Simulation summary

At the PET-OMat-S (machine-learned potential) level, a neutral P vacancy (V$_{\mathrm{P}}$) (site 1 of 7) in GaIn$_6$P$_7$ (space group R3m) (42-atom cell, from the pure elements) shows a formation energy E$_f$ of 2.1 eV.
According to HSE06@PBE, a β-Ge$_3$N$_4$(0001) slab (space group P6$_3$/m) (4.7 Å film) has a conduction band minimum below the vacuum level of 5.7 eV.
According to PBE0@PBE, a neutral Te vacancy (V$_{\mathrm{Te}}$) (site 5 of 6) in a sheet of Bi$_3$SbTe$_6$ (20-atom cell) (remark: doubtful) has an E$_{vac}$ − E$_{VBM}$ of 5.0 eV.
As measured, bulk SiO2 (amorphous, fused silica) has a band gap of 9.0 eV (298 K). According to r2SCAN, an α-cristobalite SiO$_2$(100) slab (5.0 Å film) has a calculated VBM–CBM gap of 6.7 eV.
At the PBE level, GeSc2Te4 (space group I-4m2) shows a calculated max. energy gap near E$_F$ of 0.244 eV and a calculated energy separation between the highest filled and lowest empty states of 0.244 eV.
According to r2SCAN+rVV10, substitutional O on the Cl site (O$_{\mathrm{Cl}}$) in ordered CsCl$_{0.5}$Br$_{0.5}$ (space group P4/mmm) (1 in 8) has a net magnetic moment of the simulation cell (spin only) of 0.999 μB and a maximum atom-resolved spin moment of 0.713 μB.
At the AM05 level, substitutional Sb on the Si site (Sb$_{\mathrm{Si}}$) in ordered Ge$_{0.5}$SiSn$_{0.5}$C (space group Cm) (1 in 10) (remark: doubtful: it includes the strain energy of another functional's geometry) shows a substitution energy E$_{sub}$ of 2.4 eV.
According to PET-OMat-S (machine-learned potential), a neutral N vacancy (V$_{\mathrm{N}}$) (site 3 of 4) in ordered In$_{0.25}$Al$_{0.75}$N (space group Pm) (32-atom cell, from the pure elements) has a formation energy E$_f$ of 3.2 eV.